When an O vacancy near the interface of amorphous Al2O3 on amorphous InGaZnO4 (2.4 Å into the amorphous InGaZnO4 from interface 1, total charge 0, reaction: the O vacancy + H2 → 2 H on its cations) is calculated with HISS (remark: one path at one site in one model; not checked against measurements), the energy of the transition state relative to the neutral site alone and H2 in the gas is 1.12 eV and the energy of the final state relative to the neutral site alone and H2 in the gas is -0.58 eV.